First-principles data

formula; space group; system; theory; remark; surface energy [J/m2]
Zr3TiVN5; Imm2; (010) surface, 4.4 Å film; DFT (PBEsol); not the ground state; 1.45
vacancy-ordered double perovskite HfCs₂Br₆ (111); -; 12.4 Å film; PET-OMAD-S (machine-learned potential); -; 0.05
ZrSc₅N₆ (010); No. 12; 4.8 Å film; MACE-MPA-0 (machine-learned potential); -; 2.68
RhCo2Ni2Al5; P4/mmm; (101) surface, 5.6 Å film; PET-OMat-S (machine-learned potential); -; 2.33